[rev-vdW-DF2] CC(O)O adsorbed on the Ir (111) facet: Bader charge on the adsorbate (net) = -0.77 e, work function shift on adsorption at 1 adsorbate per 1.03 nm² = 0.80 eV, highest adsorbate normal-mode frequency (harmonic approximation) = 1735 cm^-1
[transition-state theory on HSE06-D3(BJ)//r²SCAN+rVV10] a-Al2O3 slab with 7.2 surface OH per nm², Mo(C6H6)2 adsorbed on a full inhibitor layer of bis(dimethylamino)dimethylsilane (bound by SiMe2(NMe2)2 + H* → SiC4H12N* + C2H7N; 1.8 per nm²), less one molecule per cell,, in-plane cell area 1.11 nm², pressure of the gas 10 Pa (remark: not checked against measurements; a structure isn't fully relaxed; one patch of a glass that a learned potential made; the slab has a lower form; with estimated vibrations): log10 of the equilibrium fractional coverage of the molecular (non-dissociated) precursor state at 250 °C, ignoring its reactions = -2.3
[DFT-PBEsol] zinc-blende GaP (F-43m), interstitial C, in the lowest form on its migration path (remark: not checked against measurements): P_min (q = 0), lowest principal value of the elastic dipole tensor Pij (P > 0 for expansion) = -4.5 eV, P2 (q = 0), elastic dipole tensor eigenvalue with P1 ≤ P2 ≤ P3 (positive for expansion) = 4.7 eV, largest principal value of the elastic dipole tensor in charge state 0 (positive for lattice expansion) = 14.2 eV
[ωB97M-V/C-PCM//B3LYP-D4] aqueous cleavage of the Si-N bond of SiF2-NH in the ring SiF2NH(SiH2NH)2 (a cluster model of silicon nitride) by HF with H3O⁺, 3 more waters included explicitly, 1 mol dm⁻³ etchant with its components already associated, proceeds associatively (remark: this method missed its lab check; the change with temperature is unreliable; rough, as its top isn't a saddle; ωB97M-V's Si-N barriers are far below those from measured etch rates): log10(k_Eyring/s⁻¹) per bond at 80 °C with 1 mol/L pre-associated etchant = 7.2
[DFT-PBEsol] cubic scandium(III) oxide (#206), interstitial B (B_i) diffusion, path: the lowest for long-range travel, charge +3 (remark: a rival form or path lies close; not checked against measurements): pressure derivative of the migration barrier, dE_m/dP = -2.6 Å3, strain derivative of the migration barrier for biaxial strain in the (001) plane (tensile positive), minimum over orientations = -70 meV/%, biaxial strain sensitivity of the activation energy for migration, (001) plane, tension positive, signed maximum over orientations = 109 meV/%, minimum strain derivative of the migration barrier over orientations, uniaxial stress along [110] (tensile strain positive) = -35 meV/%, highest change in migration barrier per unit tensile strain over all orientations, uniaxial stress along [110] = 102 meV/%
[HSE06-D3//r²SCAN+rVV10] CHF3 precursor or reactant on a fluorinated monoclinic HfO2(-111) surface with 18.3 fluorine atoms per nm², coverage 0.76 × 10¹⁴ cm⁻², molecular state (remark: not checked against measurements; the surface is metastable, as it has a lower form): binding energy to the surface (negative if bound) = -0.28 eV
[RPBE on rescaled r²SCAN geometries] Ru (elemental ruthenium) (#194), brittle cleavage along a (0001) sheet of Sc solutes occupying Ru lattice sites, Γ_Sc = 3.95 nm⁻² (1 per 4 primitive 2D cells), cell charge q = 0, cleaved between atomic planes spaced by 2.13 Å (remark: not checked against measurements): rigid ΔW_sep per Sc atom (doped minus pure crystal) = -0.75 eV, maximum traction under rigid separation (estimated at the r2SCAN peak-traction opening) = 30.6 GPa, relative change in peak traction compared with the pure crystal, estimated at the r2SCAN peak opening = -12.5 %
[DFT-PBEsol] zinc-blende indium monophosphide (#216), Cl_P, in the q = +2 charge state: isotropic on-site force constant of Cl = 1.9 eV/Å²
[ωB97M-V//PBE0-D3(BJ)] gas-phase reaction SiH3Cl → SiH2 + HCl: reaction enthalpy ΔHr at T = 298 K = 309.1 kJ/mol, Gibbs free energy of reaction at 298 K and 1 bar = 266 kJ/mol, Gibbs free energy of reaction at 500 K and 1 bar = 237 kJ/mol, Gibbs free energy of reaction at 700 K and 1 bar = 208 kJ/mol
[r²SCAN + T-matrix and Boltzmann transport] 3C-SiC (F-43m), Fe on Si's site, charge -1, 5 unpaired electrons, no free-carrier scattering, 1e20 defects/cm³ (remark: this method missed its lab check on dopants that give free carriers; the defect's scattering is probably a little low; leaves out scattering by the defect's spin or reorientation; may not be converged in the phonon mesh): phonon thermal conductivity at 200 K = 408 W/(m K), phonon thermal conductivity at 400 K = 201 W/(m K), phonon thermal conductivity at 600 K = 139 W/(m K)
[ωB97X-D3(BJ)] product complex for the gas-phase ligand-exchange reaction MoCl5 + AlH(CH3)2 → MoHCl4 + Al(CH3)2Cl, spin doublet: Mo–Cl distance (bond broken in the reaction) = 2.58 angstrom, Mayer bond order of the reaction's scissile Mo–Cl bond = 0.57, Al–H distance (bond broken in the reaction) = 2.98 angstrom, Mayer bond order of the reaction's scissile Al–H bond = 0.00, separation of the molybdenum and hydrogen atoms between which the reaction forms a bond = 1.65 angstrom, Mayer bond order for the molybdenum–hydrogen bond established in the course of the reaction = 0.91
[PBE0-D3(BJ)//ωB97X-D3(BJ)] gas-phase dissociative ionization e⁻ + InMe2(SMe) → InMe2⁺ + SMe + 2 e⁻ (remark: not checked against measurements): thermodynamic energy threshold E_thr at 0 K = 8.87 eV
[DFT-r2SCAN] reduced-density amorphous InGaZnO4 (ρ = 5.53 g cm⁻³), O atom (bonded to 2 In and 2 Ga; 2.86 Å from the defect) at an O vacancy holding two H (charge +2; as one H on metal and a hydroxyl; the missing O was bonded to 2 In and 1 Zn; nearest metals In at 2.1 Å, In at 2.1 Å, Zn at 2.6 Å, Zn at 3.6 Å and Zn at 3.6 Å) (remark: such values missed their lab check; a learned potential made the glass; the sign means little, as η is near 1): ¹⁷O quadrupole coupling C_Q (eQV_zz/h) = 2.48 MHz, asymmetry ηQ of the quadrupole coupling tensor = 0.97
[DFT-PBEsol] polar Pca2₁ phase of Hf0.5Zr0.5O2 with 6.25 cat.% Ga and compensating vacancies on 1.56% of O sites, (111)-oriented film, ε = 0% (biaxial), one Hf15Zr15Ga2O63 special quasirandom structure, monodomain, x1 along the long cell axis, x3 along P referenced to fluorite (remark: not checked against measurements): stiffness tensor element c11 = 330 GPa, stiffness tensor element c22 = 375 GPa, stiffness tensor element c33 = 380 GPa, stiffness tensor element c23 = 130 GPa, stiffness tensor element c13 = 106 GPa, stiffness tensor element c12 = 133 GPa
[ωB97M-V//PBE0-D3(BJ)] gas-phase reaction Pt(CH2CHCH2)2 → Pt(CH2CHCH2) + CH2CHCH2 (remark: not checked against measurements): reaction enthalpy ΔrH at T = 298 K = 396.2 kJ/mol
[r²SCAN ΔSCF on HSE06 geometries] HfO2 on SiO2/Si(001), added Br atom (bonded to 1 Si at 2.24 Å; 0.4 Å into the amorphous SiO2 from the Si/SiO2 interface at the channel's upper face) at a Si dangling bond (backed by two Si and one O) with added Br (charge 0; 0.2 Å into the Si from the Si/SiO2 interface at the channel's upper face) in a stack (remark: atoms' shifts narrowly missed their lab check; one small model of the interface): binding energy of the bromine 3d5/2 core level with respect to the top of the silicon valence band, calibrated on one measured line = 68.88 eV
[ωB97M-V/SMD//B3LYP-D4] transition state in the aqueous cleavage of the Zn-O bond of Zn(OH)(H2O)2-OGa(OH)2(H2O) (a cluster model of an oxide of In, Ga, Zn or Sn, such as IGZO or ITO) by water, 3 further explicit waters, in pure water, hydrolysis; at this point: Zn-O breaks: partial charge on the central Zn from IAO population analysis = 1.55 e, q_IAO(leaving O) = -0.94 e
[RPBE on rescaled r²SCAN geometries] additional O atom in a-W36Si14N50, in one cell, at the highest saddle of the easiest endless path, with nearby atoms Si 1.64, Si 1.66, N 2.16 Å away, without zero-point energy (remark: not checked against measurements; for H in metallic glasses such barriers are mostly above the measured ones; a learned potential made the glass): activation energy for permeation per atom relative to triplet O2 gas = 0.15 eV, diffusion activation energy ED = 3.36 eV
[r²SCAN+rVV10] OH-terminated a-MoO3 (4.1 OH/nm²) as a model for molybdenum native oxide, reaction O-H* + HfCl4 → O-HfCl3* + HCl at a full inhibitor layer of 3-hexyne (bound by hexyne + H* → C6H11*; 2.7 per nm²), less one molecule per cell,, simulation cell cross-section 1.46 nm² (remark: not checked against measurements; a surface atom is drawn up, over an unknown barrier; from a constrained structure, not a true saddle; one patch of a glass that a learned potential made; the products lie above the transition state): apparent activation energy relative to the separated reactants = -0.74 eV, shift of the transition-state energy by the inhibitor, inhibited less uninhibited surface, each at its best site = -0.06 eV
[PW6B95-D3(BJ)//ωB97X-D3(BJ)] gas-phase reaction MoOCl4 + SiF(OH)(OSiH3)2 → MoO(OSiF(OSiH3)2)Cl3 + HCl, second reactant: a molecular model of a silanol beside a fluoride; surface modeled: silica (remark: not checked against measurements): 298 K activation enthalpy for the singlet channel measured from the separated-reactant asymptote = 4.1 kJ/mol
[r²SCAN+rVV10] Cu2O(100) with a bridging OH density of 5.6 nm⁻², as a model of the native oxide on Cu, bis(ethylcyclopentadienyl)ruthenium adsorbed on a full inhibitor layer of ethanol (bound by EtOH + OH* → C2H5O* + H2O; 5.6 per nm²), simulation cell cross-section 1.43 nm² (remark: not checked against measurements): molecular adsorption energy (negative if bound) = -0.56 eV
[DFT-r2SCAN] zircon-type hafnium(IV) silicate, W_i: shortest W–O bond length, q = +6 = 1.77 angstrom, shortest W–O bond length, q = +5 = 1.77 angstrom, shortest W–O bond length, q = +3 = 2.03 angstrom, shortest W–O bond length, q = +2 = 2.09 angstrom, shortest W–O bond length, q = +1 = 2.16 angstrom, shortest W–O bond length, q = 0 = 2.18 angstrom
[PBE0-D3(BJ) on r²SCAN+rVV10 geometries] amorphous carbon-doped silicon oxide (SiCOH) with a methyl/Si molar ratio of one third (represented by Si30C10O55H30), reaction Si-O + H2 → Si-H + H-O of one molecule with one Si-O bond, for cleavage of one 1.62 Å bond selected for a low transition-state energy, where the attacked Si has 4 O neighbors and the departing O has 2 Si neighbors, with an Si–O–Si angle of 122° (remark: not checked against measurements; the glass is a bond-switching model): encounter complex energy relative to the infinitely separated molecule and glass = -0.12 eV
[r²SCAN+rVV10] Si28B6P4O75 glass (a borophosphosilicate with Si, B and P in the atomic proportions 14:3:2), reaction P-O + HF → P-F + H-O of one molecule with one P-O bond, one representative bond, r = 1.56 Å, attacked atom P (neighbors O ×4), leaving atom O (neighbors P ×1, Si ×1, bond angle 134°) (remark: not checked against measurements; the glass is a bond-switching model): encounter complex energy relative to the infinitely separated molecule and glass = -0.59 eV
[DD-RSH-CAM] α-quartz silicon(IV) oxide (#154), Cu_i (remark: a lower state may be missing; less sure for a partly filled d or f shell; the host's gap may be too wide; this method missed its lab check): (1+/2+) level relative to the valence band maximum = 4.50 eV, (1+/2+) level's depth below the conduction band minimum = 6.43 eV, (1−/1+) level relative to the valence band maximum = 8.61 eV, (1−/1+) level's depth below the conduction band minimum = 2.31 eV
[DFT-HSE06] F_O in a-In2O3, on a threefold O site with In neighbors at 2.07, 2.08 and 2.14 Å in the pristine host, Fermi energy at the conduction band edge, with respect to ½F2 and ½O2 (remark: a learned potential made the glass; not checked against measurements; one site in one model): formation energy at charge +1 = -1.96 eV
[r²SCAN+rVV10] polar orthorhombic (Pca21) ZrO2 with Y on 3.12% of the cation sites, Sc on 3.12% of the cation sites and compensating vacancies on 1.56% of the O sites, stress-free, one quasi-random Zr30YScO63 cell: mean Y charge state from Bader partitioning, positive for electron loss = 2.25 e, mean Zr charge state from Bader partitioning, positive for electron loss = 2.69 e, mean Sc charge state from Bader partitioning, positive for electron loss = 2.10 e, mean O charge state from Bader partitioning, positive for electron loss = -1.35 e
[PBE0-D3(BJ)//ωB97X-D3(BJ)] gas-phase ligand exchange between GeCl4 and Zn(C2H5)2 to form GeCl3CH2CH3 and Zn(C2H5)Cl (remark: not checked against measurements): 298 K activation enthalpy for the singlet channel measured from the separated-reactant asymptote = 56.0 kJ/mol
[r²SCAN with semicore states] non-crystalline Ga2O3, Ga atom (bonded to 5 O at 1.87 to 2.16 Å), defect-free, melt-quenched sample 1 (remark: such values missed their lab check; a learned potential made the glass; the sign means little, as η is near 1): ⁷¹Ga quadrupole coupling constant (C_Q) = 19.0 MHz
[BEEF-vdW on rescaled rev-vdW-DF2 geometries] N in place of one Si atom 5.0 Å below the Ni/Si-terminated NiSi(010) surface, axes b < a < c (remark: the same calculation in rev-vdW-DF2 missed its lab check on pure metals): energy change on replacing one silicon atom with nitrogen drawn from gaseous NH3 less 3/2 H2, the removed atom going to solid silicon = 3.70 eV
[ωB97M-V/SMD//B3LYP-D4 with no outer waters] [B(C2H3O2)(OH)2] in aqueous solution, trigonal planar, singlet, ligand bound by 1 carboxyl O; ligand, in any protonation state: acetate: B–O(carboxyl) Wiberg bond index = 0.83, lowest Wiberg index between boron and a hydroxo ligand = 1.04, B–OH Wiberg bond order (highest value) = 1.05
[HISS + transition-state theory with a kT/h prefactor] O dangling bond (backed by one Si) near the interface of SiO2 on Si0.75Ge0.25(001) strained to Si, 5.3 Å into the amorphous SiO2 from interface 1, total charge 0, reaction: O-H + H′2 → O-H′ + HH′ (remark: one path at one site in one model; the products have a lower arrangement; the same calculation in HSE06 missed its lab check): log10 of the ZPE-corrected reverse rate constant in s⁻¹ at 125 °C = -25.9, log10 of the ZPE-corrected reverse rate constant in s⁻¹ at 400 °C = -9.8